First-principles data

According to PBEsol+SOC, the (010) surface of InAl2AsSb2 in Imm2 (6.5 Å film) (remark: doubtful: it includes the strain energy of another functional's geometry) has a surface energy γ of 0.66 J/m^2.
At the SevenNet-l3i5 (machine-learned potential) level, the Ga2CoRu(110) surface in Fm-3m, no. 225 (4.1-Å-thick slab) shows a surface energy γ of 1.53 J/m^2.
At the PBEsol level, the ZnAuPd3(001) surface in C2/c, no. 15 (4.5-Å-thick slab) shows a surface energy γ of 1.43 J/m^2.
According to WC, the AlTa4Si(100) surface in I422, no. 97 (12.4-Å-thick slab) (remark: doubtful: it includes the strain energy of another functional's geometry) has a surface energy γ of 3.01 J/m^2.